formula; space group; system; method; remark; maximum zone-center phonon frequency (no LO-TO splitting) [cm⁻¹]
C4F12P2; No. 2; at 1 GPa; PET-MAD-S 1.6+D3(BJ) (machine-learned potential); without LO-TO splitting; 1179
cesium sodium indium iodide (Cs2NaInI4); No. 10; -; DFT-PBEsol; without LO-TO splitting; 109
IrSb; P63/mmc; +3.6% uniaxial strain along [1-100], other dimensions held; DFT-PBEsol; without LO-TO splitting; 173
intermetallic Pd7Cd; No. 225; -; MACE-MPA-0 (machine-learned potential); without LO-TO splitting; 202